DFT results

| Compound | Symmetry | Method | Remark | ω_max(Γ) [cm-1] |
|---|---|---|---|---|
| VGaC2 | P6_3mc | PET-MAD-S 1.6 (machine-learned potential) | without LO-TO splitting | 827 |
| HfTiN | Cmmm | MACE-MPA-0 (machine-learned potential) | without LO-TO splitting | 568 |
| PdZnAl4 | I422 | PET-OMat-S (machine-learned potential) | without LO-TO splitting | 300 |
| ZnSn3O4 | Pmm2 | MACE-MPA-0+D3(BJ) (machine-learned potential) | without LO-TO splitting | 530 |
| PtIrGe2 | Pmn2_1 | MACE-MPA-0 (machine-learned potential) | without LO-TO splitting | 243 |
| TaSiC2 | R3m | DFT-PBEsol | without LO-TO splitting | 720 |
| AlCrMo | I4mm | SevenNet-l3i5 (machine-learned potential) | without LO-TO splitting | 319 |
| HfTi2CN2 | I4/mmm | PET-OMAD-S (machine-learned potential) | without LO-TO splitting | 668 |
| Fe2SSe | P4mm | rev-vdW-DF2 | without LO-TO splitting | 407 |
| NbNaSeS | P-6m2 | DFT (LDA) | without LO-TO splitting | 414 |
| ZrHfSr2N4 | C2/m | PET-OMAD-S (machine-learned potential) | without LO-TO splitting | 597 |
| PtCoSi2 | Pmc2_1 | PET-OMat-S (machine-learned potential) | without LO-TO splitting | 408 |
| InScN2 | R-3m | r2SCAN+D3(BJ) | without LO-TO splitting | 609 |
| In3Al2As2Sb3 | Imm2 | DFT-PBE | without LO-TO splitting | 318 |
| CoCu4 | C2/m | EAM (force field) | without LO-TO splitting | 276 |
| Mo3NaS3 | P6_3/m | SevenNet-0+D3(BJ) (machine-learned potential) | without LO-TO splitting | 354 |